Calculated properties

crystal  symmetry  theory  remark  magnetic moment per atom [μB/atom]  measured
BaCu3Se3  Pm-3n, no. 223  DFT-r2SCAN  -  0.00  -
Fe4Ni  Fmmm, no. 69  DFT-r2SCAN  -  2.29  Fe0.8Ni0.2 (alloy): saturation moment per atom 2.22 μB
CaLa4Si3O13  P63, no. 173  DFT-r2SCAN  -  0.00  -
beta-vanadia  -  r²SCAN+rVV10  -  0.00  -
AcHgTl  P63mc, no. 186  r²SCAN+rVV10  -  0.00  -
Ca7Sn3N2  Cmmm, no. 65  DFT-r2SCAN  -  0.00  -
BaTeS3  Pnma  DFT-HSE06  -  0.00  -
NiAs-type IrSb  -  DFT-r2SCAN  -  0.00  -
Sr3Ge2Sb4  P21/c, no. 14  r²SCAN+rVV10  -  0.00  -
ZnSc2S4  Fd-3m  HSEsol  -  0.00  -
CoP2O7  P21/c  r²SCAN+U  the magnetic order is undecided  0.10  -
Sr2Rh7P6  P-421m  r²SCAN+rVV10  -  0.00  -